Calculated properties

Task: estimate the HSE06 on r2SCAN geometries result for an In atom (neighbours O at 2.05, 2.08, 2.11, 2.20 and 2.22 Å; H at 2.18 Å; nearest metal Ga at 3.23 Å; 2.18 Å from the defect) at interstitial H (charge 0; as H on metal; nearest metals In at 2.0 Å, In at 2.2 Å, Ga at 2.3 Å, In at 2.5 Å and In at 3.3 Å) in amorphous In-Ga-Zn-O (In:Ga:Zn = 4:2:3) (remark: a learned potential made the glass; this method's Ga and In couplings were 30 to 70% too small in two measured radicals; the isotropic part lacks core polarization; this form is never the stable one in HSE06).
Answer: isotropic ¹¹⁵In hyperfine coupling -170 MHz, principal ¹¹⁵In hyperfine value (smallest in size) -165 MHz, principal ¹¹⁵In hyperfine value (middle in size) -168 MHz and principal ¹¹⁵In hyperfine value (largest in size) -176 MHz

Q: What does r2SCAN meta-GGA give for an In atom (neighbours O at 2.01, 2.06, 2.23 and 2.25 Å; nearest metal Zn at 3.15 Å; 2.1 Å from the defect) at an O vacancy (charge +1; the missing O was bonded to 3 In and 1 Zn; nearest metals In at 1.9 Å, In at 2.1 Å, In at 2.7 Å, Zn at 2.7 Å and In at 3.6 Å) in amorphous In-Ga-Zn-O (In:Ga:Zn = 5:1:3) (remark: not checked against measurements; a learned potential made the glass; it may ionize in a larger cell; this method's Ga and In couplings were 30 to 70% too small in two measured radicals; the isotropic part lacks core polarization; this form is never the stable one in HSE06)?
A: The isotropic ¹¹⁵In hyperfine coupling is 486 MHz, the principal ¹¹⁵In hyperfine value (smallest in size) is 450 MHz, the principal ¹¹⁵In hyperfine value (middle in size) is 456 MHz and the principal ¹¹⁵In hyperfine value (largest in size) is 552 MHz.

Task: estimate the r2SCAN meta-GGA result for an In atom (neighbours O at 2.16, 2.18, 2.20, 2.20, 2.22 and 2.30 Å; nearest metal In at 3.18 Å; 5.02 Å from the defect) at an O vacancy holding one H (charge 0; as H on metal; the missing O was bonded to 3 In and 1 Ga; nearest metals Zn at 1.7 Å, Ga at 1.8 Å, In at 2.5 Å, Zn at 2.9 Å and Zn at 3.5 Å) in amorphous In-Ga-Zn oxide (In:Ga:Zn = 3:1:2) (remark: not checked against measurements; a learned potential made the glass; this method's Ga and In couplings were 30 to 70% too small in two measured radicals; the isotropic part lacks core polarization; this form is never the stable one in HSE06).
Answer: isotropic ¹¹⁵In hyperfine coupling 174 MHz, principal ¹¹⁵In hyperfine value (smallest in size) 169 MHz, principal ¹¹⁵In hyperfine value (middle in size) 170 MHz and principal ¹¹⁵In hyperfine value (largest in size) 184 MHz

Task: estimate the LAK on r2SCAN geometries result for an In atom (neighbours O at 2.06, 2.11, 2.13, 2.20, 2.26 and 2.39 Å; nearest metal In at 3.07 Å; 5.12 Å from the defect) at an O vacancy (charge +1; the missing O was bonded to 1 In, 1 Ga and 2 Zn; nearest metals Ga at 1.8 Å, Zn at 2.1 Å, Zn at 2.5 Å, In at 2.6 Å and Ga at 3.5 Å) in non-crystalline InGaZnO₄ formed by cooling at 3 kelvin per picosecond (remark: not checked against measurements; a learned potential made the glass; it may ionize in a larger cell; the isotropic part lacks core polarization; this form is never the stable one in HSE06).
Answer: isotropic ¹¹⁵In hyperfine coupling 82.0 MHz, principal ¹¹⁵In hyperfine value (smallest in size) 80.0 MHz, principal ¹¹⁵In hyperfine value (middle in size) 80.0 MHz and principal ¹¹⁵In hyperfine value (largest in size) 87.0 MHz

Q: What does HSE06 on r2SCAN geometries give for an In atom (neighbours O at 2.09, 2.19, 2.26 and 2.30 Å; nearest metal Zn at 2.90 Å; 1.79 Å from the defect) with the most spin in its sphere at an O vacancy holding one H (charge 0; as H on metal; the missing O was bonded to 2 In and 2 Zn; nearest metals In at 1.8 Å, In at 2.0 Å, In at 2.5 Å, Zn at 2.5 Å and Zn at 2.8 Å) in amorphous In-Ga-Zn-O (In:Ga:Zn = 5:1:6) (remark: not checked against measurements; a learned potential made the glass; it may ionize in a larger cell; this method's Ga and In couplings were 30 to 70% too small in two measured radicals; the isotropic part lacks core polarization; this form is never the stable one in HSE06)?
A: The isotropic ¹¹⁵In hyperfine coupling is 2856 MHz, the principal ¹¹⁵In hyperfine value (smallest in size) is 2786 MHz, the principal ¹¹⁵In hyperfine value (middle in size) is 2792 MHz and the principal ¹¹⁵In hyperfine value (largest in size) is 2990 MHz.

Q: What does r2SCAN meta-GGA give for an In atom (neighbours O at 2.07, 2.10, 2.10, 2.16 and 2.26 Å; nearest metal In at 3.17 Å; 5.02 Å from the defect) at an O vacancy (charge +1; the missing O was bonded to 1 In and 2 Ga; nearest metals In at 1.5 Å, Ga at 1.8 Å, Ga at 3.5 Å, Ga at 3.5 Å and In at 3.5 Å) in amorphous InGaO_x (In/Ga = 1/1) (remark: not checked against measurements; a learned potential made the glass; this method's Ga and In couplings were 30 to 70% too small in two measured radicals; the isotropic part lacks core polarization; this form is never the stable one in HSE06)?
A: The isotropic ¹¹⁵In hyperfine coupling is 50.3 MHz, the principal ¹¹⁵In hyperfine value (smallest in size) is 46.8 MHz, the principal ¹¹⁵In hyperfine value (middle in size) is 47.7 MHz and the principal ¹¹⁵In hyperfine value (largest in size) is 56.4 MHz.

Q: What does r2SCAN meta-GGA give for an In atom (neighbours O at 2.11, 2.19, 2.21, 2.23, 2.25, 2.28 and 2.51 Å; nearest metal Ga at 3.02 Å; 3.18 Å from the defect) at interstitial H (charge 0; as H on metal; nearest metals In at 2.1 Å, Ga at 2.7 Å, In at 2.8 Å, In at 3.2 Å and Ga at 3.2 Å) in amorphous In-Ga oxide (In:Ga = 2:1) (remark: a learned potential made the glass; the structure isn't a minimum in HSE06; this method's Ga and In couplings were 30 to 70% too small in two measured radicals; the isotropic part lacks core polarization; this form is never the stable one in HSE06)?
A: The isotropic ¹¹⁵In hyperfine coupling is -32.8 MHz, the principal ¹¹⁵In hyperfine value (smallest in size) is -32.1 MHz, the principal ¹¹⁵In hyperfine value (middle in size) is -32.7 MHz and the principal ¹¹⁵In hyperfine value (largest in size) is -33.4 MHz.

Task: estimate the HSE06 on r2SCAN geometries result for an In atom (neighbours O at 2.09, 2.14, 2.17, 2.19 and 2.21 Å; nearest metal Ga at 3.12 Å; 2.58 Å from the defect) at an O vacancy (charge +1; the missing O was bonded to 1 In and 2 Ga; nearest metals Ga at 1.9 Å, In at 2.6 Å, Ga at 2.8 Å, In at 3.2 Å and Ga at 3.5 Å) in amorphous In-Ga-Zn-O (In:Ga:Zn = 2:3:1) (remark: not checked against measurements; a learned potential made the glass; it may ionize in a larger cell; this method's Ga and In couplings were 30 to 70% too small in two measured radicals; the isotropic part lacks core polarization; this form is never the stable one in HSE06).
Answer: isotropic ¹¹⁵In hyperfine coupling 350 MHz, principal ¹¹⁵In hyperfine value (smallest in size) 339 MHz, principal ¹¹⁵In hyperfine value (middle in size) 340 MHz and principal ¹¹⁵In hyperfine value (largest in size) 370 MHz

Task: estimate the HSE06 on r2SCAN geometries result for an In atom (neighbours O at 2.04, 2.13, 2.15 and 2.52 Å; nearest metal Ga at 2.92 Å; 2.04 Å from the defect) with the most spin in its sphere at an O vacancy (charge +1; the missing O was bonded to 2 In, 1 Ga and 1 Zn; nearest metals In at 2.0 Å, In at 2.0 Å, Ga at 2.2 Å, Zn at 2.5 Å and Zn at 3.6 Å) in amorphous In-Ga-Zn-O (In:Ga:Zn = 1:3:2) (remark: not checked against measurements; a learned potential made the glass; this method's Ga and In couplings were 30 to 70% too small in two measured radicals; the isotropic part lacks core polarization; this form is never the stable one in HSE06).
Answer: isotropic ¹¹⁵In hyperfine coupling 4021 MHz, principal ¹¹⁵In hyperfine value (smallest in size) 3941 MHz, principal ¹¹⁵In hyperfine value (middle in size) 3946 MHz and principal ¹¹⁵In hyperfine value (largest in size) 4176 MHz

Task: estimate the LAK on r2SCAN geometries result for an In atom (neighbours O at 2.00, 2.12, 2.16 and 2.19 Å; nearest metal Ga at 2.83 Å; 1.94 Å from the defect) at an O vacancy (charge +1; the missing O was bonded to 3 In and 1 Ga; nearest metals Ga at 1.5 Å, In at 1.9 Å, In at 2.3 Å, In at 2.9 Å and Ga at 3.7 Å) in amorphous In-Ga-Zn oxide (In:Ga:Zn = 3:2:1) (remark: not checked against measurements; a learned potential made the glass; the isotropic part lacks core polarization; this form is never the stable one in HSE06).
Answer: isotropic ¹¹⁵In hyperfine coupling 753 MHz, principal ¹¹⁵In hyperfine value (smallest in size) 689 MHz, principal ¹¹⁵In hyperfine value (middle in size) 694 MHz and principal ¹¹⁵In hyperfine value (largest in size) 876 MHz

Q: What does r2SCAN meta-GGA give for an In atom (neighbours O at 2.00, 2.10, 2.20, 2.22 and 2.30 Å; nearest metal In at 3.18 Å; 2.34 Å from the defect) at an O vacancy (charge +1; the missing O was bonded to 3 In and 1 Ga; nearest metals Ga at 1.9 Å, In at 2.3 Å, In at 2.5 Å, In at 2.8 Å and In at 3.5 Å) in amorphous In-Ga-Zn-O (In:Ga:Zn = 10:1:1) (remark: not checked against measurements; a learned potential made the glass; this method's Ga and In couplings were 30 to 70% too small in two measured radicals; the isotropic part lacks core polarization; this form is never the stable one in HSE06)?
A: The isotropic ¹¹⁵In hyperfine coupling is 163 MHz, the principal ¹¹⁵In hyperfine value (smallest in size) is 140 MHz, the principal ¹¹⁵In hyperfine value (middle in size) is 145 MHz and the principal ¹¹⁵In hyperfine value (largest in size) is 203 MHz.

Task: estimate the LAK on r2SCAN geometries result for an In atom (neighbours O at 2.05, 2.09 and 2.14 Å; nearest metal Zn at 3.14 Å; 1.86 Å from the defect) with the most spin in its sphere at an O vacancy holding one H (charge 0; as H on metal; the missing O was bonded to 1 In and 2 Ga; nearest metals In at 1.9 Å, Zn at 2.0 Å, In at 2.4 Å, In at 2.5 Å and Ga at 3.4 Å) in amorphous In-Ga-Zn-O (In:Ga:Zn = 4:1:1) (remark: not checked against measurements; a learned potential made the glass; the structure isn't a minimum in HSE06; the isotropic part lacks core polarization; this form is never the stable one in HSE06).
Answer: isotropic ¹¹⁵In hyperfine coupling 3576 MHz, principal ¹¹⁵In hyperfine value (smallest in size) 3473 MHz, principal ¹¹⁵In hyperfine value (middle in size) 3480 MHz and principal ¹¹⁵In hyperfine value (largest in size) 3775 MHz